{"formula": "omega-phase titanium", "xc": "GGA-PBEsol", "theoretical density [g/cm^3]": 4.825, "average nearest-neighbor distance [Å]": 2.671, "unit-cell parameter a [Å]": 4.514, "lattice parameter c [Å]": 2.800, "min. NN distance for Ti [Å]": 2.606, "measured": "a = 4.625, c = 2.813 Å (ω); Ti (hexagonal, P63/mmc): density 4.54 g/cm³"}
{"formula": "Cu3TeS3Cl", "sg": "R3m", "xc": "GGA-PBEsol", "remark": "doubtful", "static ε_r": 13.4}
{"formula": "MoHfO₅", "sg": "Pm, #6", "case": "(001) plane strained biaxially by -1.5%", "xc": "GGA-PBE", "unit-cell parameter a [Å]": 3.916, "length of lattice vector b [Å]": 3.737, "lattice parameter c [Å]": 6.614, "theoretical density [g/cm^3]": 6.147, "average nearest-neighbor distance [Å]": 1.885, "shortest Hf–X distance (X in the first shell) [Å]": 1.967}
{"formula": "ordered ZnSe₀.₅S₀.₅", "sg": "P4̄m2, #115", "case": "+2% equibiaxial strain in (001), other strain components zero", "xc": "GGA-PBE", "lowest optical phonon frequency at Γ (imaginary shown as negative) [cm⁻¹]": 71.62}